Calculations on Hf on Si's site at the 30° Shockley partial in Si (space group Fd-3m) (Burgers vector 1/6⟨112⟩, line along ⟨110⟩, glide plane (111), core structure: glide set, with its core atoms paired along the line, one defect per 15.4 Å of line) with r²SCAN (remark: this method missed its lab check) yield a binding energy to the dislocation in charge state 0 (positive = attractive) of 1.12 eV.
Calculations on the removal of one surface atom as CF2(g) on initially bare diamond(100), with symmetric dimers (2×1), after adsorbing 4.0 HF per nm² (1.01 nm² cell) with r²SCAN+rVV10 (remark: not checked against measurements; an upper bound; r2SCAN+rVV10's magnetism here may be an artefact) yield an E_removal (easiest site found, any ligands from the surface) of 8.40 eV.
Calculations on thermal ALD of ZrAl3 on Al-terminated D023-ZrAl3(110) from Zr(CH3O)(MeCp)2(CH3), then Al(CH3)3, then H2 (doses: 10 Pa for 2 s then 100 Pa for 10 s then 100 Pa for 10 s, with 5 s purges) with a mean-field microkinetic model on optB88-vdW//rev-vdW-DF2 (worse than guessing on published processes) (remark: this model missed its lab check; the model has no sink for the precursor's carbon, so any that stays limits growth; no growth of ZrAl3, with solid C favoured; that may be false, as this functional puts deposition too far uphill) yield a net growth per cycle of aluminum at a deposition temperature of 300 °C of 0.00 atoms/nm² and a net growth per cycle of zirconium at a deposition temperature of 300 °C of 0.00 atoms/nm².
With r²SCAN on r²SCAN+rVV10 geometries, we obtain for intact adsorbed SiH3(NiPr2) on amorphous Al2O3 bearing 7.2 OH groups per square nanometer (coverage 0.90 per nm²) (remark: one small patch, and a learned potential made the glass; the surface is metastable, as it has a lower form) a change in vacuum level on adsorption (after minus before) of -0.42 eV.